Computed values

Within PBEsol, ScPO4 (I-4) (+1.6% biaxial strain in the (001) plane) (remark: doubtful) is found to have a directional harmonic mean hole mass ⟨1/mh*⟩⁻¹ of 1.978 m_e. Within RPBE, Be3Zn3SSe5 (P3m1) is found to have a directional harmonic mean hole mass ⟨1/mh*⟩⁻¹ of 0.441 m_e.